Simulation summary

| Crystal | Space group | Case | Theory | Remark | Substitution energy [eV] |
|---|---|---|---|---|---|
| MgCu2SiS4 | Pmn21 | B substituting for Si, 1 in 4 | DFT-HSE06 | - | 2.05 |
| tetragonal In<sub>6</sub>Ir | P4/mmm, No. 123 | Ge<sub>In</sub> (site 1 of 3), 1-in-24 replacement | r2SCAN+SOC | doubtful: it includes the strain energy of another functional's geometry | 0.29 |
| BaZrGeO5 | C2/c | Al substituting for Ge, 1 in 4 | MACE-MPA-0 (machine-learned potential) | - | -1.78 |
| Pt | Fm-3m | Mo substituting for Pt, 1 in 27 | optB86b-vdW | doubtful: it includes the strain energy of another functional's geometry | -1.63 |
| tetragonal HfSc<sub>2</sub>P<sub>2</sub> | P4/mbm, No. 127 | Se<sub>P</sub>, 1-in-16 replacement | SevenNet-0 (machine-learned potential) | - | -0.04 |
| β-YbLaS<sub>3</sub> | - | Ba<sub>La</sub>, 1-in-6 replacement | DFT-PBEsol | - | 2.10 |
| tetragonal ordered In<sub>0.875</sub>Al<sub>0.125</sub>As | I-4m2, No. 119 | Sn<sub>In</sub> (site 2 of 2), 1-in-14 replacement | DFT-r2SCAN | doubtful | 1.17 |
| vacancy-ordered double perovskite cesium tellurium bromide | - | I<sub>Br</sub>, 1-in-24 replacement | DFT-HSE06 | - | 0.42 |
| monoclinic yttrium fluoroselenide (YSeF) | P2<sub>1</sub>/m, No. 11 | I<sub>Se</sub> (site 4 of 4), 1-in-16 replacement | DFT-HSE06 | doubtful: it includes the strain energy of another functional's geometry | 2.25 |
| monoclinic Sn<sub>2</sub>Zn<sub>2</sub>Sr<sub>3</sub> | C2/m, No. 12 | Ca<sub>Sr</sub> (12-fold site), 1-in-15 replacement | DFT-HSE06 | doubtful: it includes the strain energy of another functional's geometry | 0.17 |
| Sr2MgPd4Si3 | P-4m2 | Pb substituting for Si (4-fold site), 1 in 12 | DFT-HSE06 | - | 0.01 |
| trigonal Sn<sub>4</sub>VS<sub>3</sub>Se<sub>7</sub> | P3m1, No. 156 | Sb<sub>Sn</sub> (site 2 of 4), 1-in-12 replacement | rVV10 | - | 0.59 |
| cubic TlNaRb<sub>2</sub>F<sub>6</sub> | Fm-3m, No. 225 | Pb<sub>Tl</sub>, 1-in-4 replacement | DFT-HSE06 | - | -0.14 |
| orthorhombic TiHf<sub>4</sub>C<sub>2</sub>N<sub>3</sub> | Immm, No. 71 | Cl<sub>C</sub>, 1-in-6 replacement | DFT-PBEsol | - | 2.30 |
| double perovskite NbInSr<sub>2</sub>O<sub>6</sub> | P2<sub>1</sub>/c, No. 14 | Zr<sub>Nb</sub>, 1-in-4 replacement | SOGGA | doubtful: it includes the strain energy of another functional's geometry | 1.07 |
| rhombohedral Sb<sub>2</sub>S<sub>2</sub>Se | R3m, No. 160 | As<sub>Se</sub>, 1-in-7 replacement | HSE06+D3(BJ) | doubtful: it includes the strain energy of another functional's geometry | 1.03 |